Calculated properties

| crystal | space group | theory | remark | result |
|---|---|---|---|---|
| zirconium manganese boride Zr<sub>2</sub>Mn<sub>5</sub>B<sub>4</sub> | Fmmm | DFT-r2SCAN | - | 11 component of the elastic stiffness tensor in Voigt notation 349 GPa; 12 component of the elastic stiffness tensor in Voigt notation 108 GPa; 13 component of the elastic stiffness tensor in Voigt notation 29.2 GPa; 22 component of the elastic stiffness tensor in Voigt notation 271 GPa; 23 component of the elastic stiffness tensor in Voigt notation 159 GPa; 33 component of the elastic stiffness tensor in Voigt notation 270 GPa |
| BaLaAu<sub>4</sub> intermetallic | P6/mmm | DFT-r2SCAN | - | 11 component of the elastic stiffness tensor in Voigt notation 107 GPa; 12 component of the elastic stiffness tensor in Voigt notation 89.9 GPa; 13 component of the elastic stiffness tensor in Voigt notation 36.9 GPa; 33 component of the elastic stiffness tensor in Voigt notation 64.5 GPa; 44 component of the elastic stiffness tensor in Voigt notation 14.2 GPa |
| V<sub>2</sub>W<sub>5</sub> intermetallic | C2/m | DFT-r2SCAN | - | 11 component of the elastic stiffness tensor in Voigt notation 465 GPa; 12 component of the elastic stiffness tensor in Voigt notation 183 GPa; 13 component of the elastic stiffness tensor in Voigt notation 203 GPa; 22 component of the elastic stiffness tensor in Voigt notation 487 GPa; 23 component of the elastic stiffness tensor in Voigt notation 184 GPa; 33 component of the elastic stiffness tensor in Voigt notation 468 GPa |
| MoNi<sub>5</sub>Zn<sub>4</sub> intermetallic | P4/mmm | DFT-r2SCAN | - | 11 component of the elastic stiffness tensor in Voigt notation 305 GPa; 12 component of the elastic stiffness tensor in Voigt notation 102 GPa; 13 component of the elastic stiffness tensor in Voigt notation 158 GPa; 33 component of the elastic stiffness tensor in Voigt notation 227 GPa; 44 component of the elastic stiffness tensor in Voigt notation 129 GPa; 66 component of the elastic stiffness tensor in Voigt notation 66.2 GPa |
| platinum aluminum telluride PtAlTe<sub>4</sub> | C2/m | r2SCAN+rVV10 | - | 44 component of the elastic stiffness tensor in Voigt notation 22.9 GPa; 55 component of the elastic stiffness tensor in Voigt notation 20.1 GPa; 66 component of the elastic stiffness tensor in Voigt notation 29.8 GPa; 15 component of the elastic stiffness tensor in Voigt notation -2.2 GPa; 25 component of the elastic stiffness tensor in Voigt notation -9.3 GPa; 35 component of the elastic stiffness tensor in Voigt notation -22.7 GPa |
| NiCu<sub>3</sub> intermetallic | P2/m | DFT-r2SCAN | elastically unstable | 44 component of the elastic stiffness tensor in Voigt notation 79.1 GPa; 55 component of the elastic stiffness tensor in Voigt notation 52.7 GPa; 66 component of the elastic stiffness tensor in Voigt notation 26.4 GPa; 15 component of the elastic stiffness tensor in Voigt notation -0.4 GPa; 25 component of the elastic stiffness tensor in Voigt notation -61.2 GPa; 35 component of the elastic stiffness tensor in Voigt notation 55.7 GPa |
| nickel silicide Ni<sub>7</sub>Si<sub>8</sub> | P2/m | DFT-r2SCAN | - | 46 component of the elastic stiffness tensor in Voigt notation -0.8 GPa |
| ordered YSn<sub>0.5</sub>Ge<sub>0.5</sub> | P2<sub>1</sub>/m | DFT-r2SCAN | - | 11 component of the elastic stiffness tensor in Voigt notation 154 GPa; 12 component of the elastic stiffness tensor in Voigt notation 27.6 GPa; 13 component of the elastic stiffness tensor in Voigt notation 39.6 GPa; 22 component of the elastic stiffness tensor in Voigt notation 138 GPa; 23 component of the elastic stiffness tensor in Voigt notation 62.5 GPa; 33 component of the elastic stiffness tensor in Voigt notation 132 GPa |
| La<sub>2</sub>IrPtZn intermetallic | P4/nmm | DFT-r2SCAN | - | 11 component of the elastic stiffness tensor in Voigt notation 115 GPa; 12 component of the elastic stiffness tensor in Voigt notation 68.0 GPa; 13 component of the elastic stiffness tensor in Voigt notation 56.9 GPa; 33 component of the elastic stiffness tensor in Voigt notation 97.5 GPa; 44 component of the elastic stiffness tensor in Voigt notation 26.2 GPa; 66 component of the elastic stiffness tensor in Voigt notation 23.4 GPa |
| Ba2MnScSe5 | Cmc21 | r2SCAN+rVV10 | - | 44 component of the elastic stiffness tensor in Voigt notation 11.1 GPa; 55 component of the elastic stiffness tensor in Voigt notation 33.6 GPa; 66 component of the elastic stiffness tensor in Voigt notation 25.3 GPa |
| scandium nickel boride Sc<sub>3</sub>Ni<sub>20</sub>B<sub>6</sub> | Fm-3m | DFT-r2SCAN | - | 11 component of the elastic stiffness tensor in Voigt notation 352 GPa; 12 component of the elastic stiffness tensor in Voigt notation 160 GPa; 44 component of the elastic stiffness tensor in Voigt notation 92.1 GPa |
| magnesium sulfide | R3m | DFT-r2SCAN | - | 11 component of the elastic stiffness tensor in Voigt notation 91.1 GPa; 12 component of the elastic stiffness tensor in Voigt notation 49.6 GPa; 13 component of the elastic stiffness tensor in Voigt notation 39.7 GPa; 33 component of the elastic stiffness tensor in Voigt notation 98.3 GPa; 44 component of the elastic stiffness tensor in Voigt notation 18.8 GPa; 14 component of the elastic stiffness tensor in Voigt notation -3.4 GPa |
| BaSrZnAl intermetallic | R3m | r2SCAN+rVV10 | - | 11 component of the elastic stiffness tensor in Voigt notation 42.6 GPa; 12 component of the elastic stiffness tensor in Voigt notation 6.2 GPa; 13 component of the elastic stiffness tensor in Voigt notation 7.8 GPa; 33 component of the elastic stiffness tensor in Voigt notation 25.2 GPa; 44 component of the elastic stiffness tensor in Voigt notation 5.7 GPa; 14 component of the elastic stiffness tensor in Voigt notation 2.9 GPa |
| Ba<sub>3</sub>Ir<sub>2</sub>Ga<sub>3</sub> intermetallic | Cmcm | DFT-r2SCAN | - | 44 component of the elastic stiffness tensor in Voigt notation 20.6 GPa; 55 component of the elastic stiffness tensor in Voigt notation 15.9 GPa; 66 component of the elastic stiffness tensor in Voigt notation 9.6 GPa |
| LaAgSi | P63mc | DFT-r2SCAN | - | 11 component of the elastic stiffness tensor in Voigt notation 162 GPa; 12 component of the elastic stiffness tensor in Voigt notation 55.1 GPa; 13 component of the elastic stiffness tensor in Voigt notation 50.7 GPa; 33 component of the elastic stiffness tensor in Voigt notation 99.4 GPa; 44 component of the elastic stiffness tensor in Voigt notation 43.5 GPa |
| palladium boride Pd<sub>5</sub>B | Cm | DFT-r2SCAN | - | 11 component of the elastic stiffness tensor in Voigt notation 262 GPa; 12 component of the elastic stiffness tensor in Voigt notation 120 GPa; 13 component of the elastic stiffness tensor in Voigt notation 143 GPa; 22 component of the elastic stiffness tensor in Voigt notation 306 GPa; 23 component of the elastic stiffness tensor in Voigt notation 130 GPa; 33 component of the elastic stiffness tensor in Voigt notation 243 GPa |
| beta-platinum(II) iodide | P2<sub>1</sub>/c | r2SCAN+rVV10 | - | 11 component of the elastic stiffness tensor in Voigt notation 29.2 GPa; 12 component of the elastic stiffness tensor in Voigt notation 15.1 GPa; 13 component of the elastic stiffness tensor in Voigt notation 11.3 GPa; 22 component of the elastic stiffness tensor in Voigt notation 25.8 GPa; 23 component of the elastic stiffness tensor in Voigt notation 10.0 GPa; 33 component of the elastic stiffness tensor in Voigt notation 37.8 GPa |
| strontium tin sulfide Sr<sub>2</sub>SnS<sub>4</sub> | Cmmm | r2SCAN+rVV10 | - | 11 component of the elastic stiffness tensor in Voigt notation 67.6 GPa; 12 component of the elastic stiffness tensor in Voigt notation 25.5 GPa; 13 component of the elastic stiffness tensor in Voigt notation 28.7 GPa; 22 component of the elastic stiffness tensor in Voigt notation 89.5 GPa; 23 component of the elastic stiffness tensor in Voigt notation 21.1 GPa; 33 component of the elastic stiffness tensor in Voigt notation 92.6 GPa |
| HoB2 | P6/mmm | DFT-r2SCAN | - | 11 component of the elastic stiffness tensor in Voigt notation 387 GPa; 12 component of the elastic stiffness tensor in Voigt notation 50.3 GPa; 13 component of the elastic stiffness tensor in Voigt notation 81.9 GPa; 33 component of the elastic stiffness tensor in Voigt notation 368 GPa; 44 component of the elastic stiffness tensor in Voigt notation 174 GPa |
| neodymium oxytungstate | P2<sub>1</sub>2<sub>1</sub>2<sub>1</sub> | DFT-r2SCAN | - | 44 component of the elastic stiffness tensor in Voigt notation 51.4 GPa; 55 component of the elastic stiffness tensor in Voigt notation 57.2 GPa; 66 component of the elastic stiffness tensor in Voigt notation 65.3 GPa |
| Ti<sub>4</sub>GeC<sub>2</sub>Sb | P-6m2 | DFT-r2SCAN | - | 11 component of the elastic stiffness tensor in Voigt notation 259 GPa; 12 component of the elastic stiffness tensor in Voigt notation 110 GPa; 13 component of the elastic stiffness tensor in Voigt notation 93.7 GPa; 33 component of the elastic stiffness tensor in Voigt notation 281 GPa; 44 component of the elastic stiffness tensor in Voigt notation 111 GPa |
| Sr2Pt2In | Immm | DFT-r2SCAN | - | 11 component of the elastic stiffness tensor in Voigt notation 129 GPa; 12 component of the elastic stiffness tensor in Voigt notation 68.3 GPa; 13 component of the elastic stiffness tensor in Voigt notation 52.4 GPa; 22 component of the elastic stiffness tensor in Voigt notation 124 GPa; 23 component of the elastic stiffness tensor in Voigt notation 38.4 GPa; 33 component of the elastic stiffness tensor in Voigt notation 88.8 GPa |
| Hf<sub>3</sub>NiCu<sub>2</sub>Al<sub>3</sub> intermetallic | P-62m | DFT-r2SCAN | - | 11 component of the elastic stiffness tensor in Voigt notation 243 GPa; 12 component of the elastic stiffness tensor in Voigt notation 86.7 GPa; 13 component of the elastic stiffness tensor in Voigt notation 115 GPa; 33 component of the elastic stiffness tensor in Voigt notation 209 GPa; 44 component of the elastic stiffness tensor in Voigt notation 122 GPa |
| Ni(PF6)2 | P-1 | r2SCAN+U+rVV10 | - | 11 component of the elastic stiffness tensor in Voigt notation 62.9 GPa; 12 component of the elastic stiffness tensor in Voigt notation 18.1 GPa; 13 component of the elastic stiffness tensor in Voigt notation 13.5 GPa; 22 component of the elastic stiffness tensor in Voigt notation 95.2 GPa; 23 component of the elastic stiffness tensor in Voigt notation 18.5 GPa; 33 component of the elastic stiffness tensor in Voigt notation 42.8 GPa |